With LAK on r2SCAN geometries, we obtain for an O atom (bonded to 1 In and 2 Ga at 1.84 to 2.18 Å) in underdense amorphous InGaZnO4 of density 5.53 g/cm³ (quenched, defect-free, sample ID 3) (remark: such values missed their lab check; a learned potential made the glass) a ¹⁷O NMR quadrupolar coupling parameter C_Q of 5.25 MHz.